{"formula": "Ba₆Mg₇H₂₆", "sg": "Immm", "xc": "diffusion Monte Carlo on cohesion (with LDA's fixed nodes)", "cohesive energy by diffusion Monte Carlo [eV per atom]": 2.66}